- Hf3Sc3CoSb2 (space group P-62m): DFT-PBEsol formation energy -0.60 eV per atom
- WTa3Se8 (space group P-6m2): r2SCAN+D3(BJ) formation energy -0.83 eV per atom
- Mn2CoAl2B2 (space group Cmmm): DFT-PBEsol formation energy -0.54 eV per atom
- HgBe7S5Se3 (space group P3m1): DFT-PBEsol formation energy -0.82 eV per atom
- BaZn2Si (space group R3m): r2SCAN+rVV10 formation energy -0.22 eV per atom
- W2CoPt2Si4 (space group P3m1): SevenNet-l3i5 (machine-learned potential) formation energy -0.14 eV per atom
- Mg3As2 (space group C2/m): DFT-r2SCAN formation energy -0.76 eV per atom; vs lab value: Mg3As2 (phase not stated): formation enthalpy = -371.5 kJ/mol (298 K)
- Cs2MgZnP2 (space group P-4m2): PET-OMat-S (machine-learned potential) formation energy -0.52 eV per atom